Task: estimate the RPBE//rev-vdW-DF2 result for the reaction Ir(acac)3* → Ir(CH3C(O)CC(CH3)O)(acac)2* + H* on Ir(111) precovered with 1.2 acac per nm² (1.61 nm² cell, acac: acetylacetonate) (remark: any barrier to entering the layer is left out).
Answer: energy of the transition state relative to the gas-phase reactant 3.24 eV

Task: estimate the rev-vdW-DF2 result for MoO2Cl2* dissociation into MoO2Cl* and Cl* on the Si-terminated (112) surface of tetragonal MoSi2 with 7.3 preadsorbed H atoms per nm² (1.24 nm² surface supercell) (remark: this method missed its lab check on clean surfaces' barriers; the surface itself rearranges; the layer rearranges into a higher form than its reference, and a lower one may exist).
Answer: energy of the transition state relative to the gas-phase reactant -2.72 eV and energy of the transition state less that on the clean surface, both relative to the gas 0.05 eV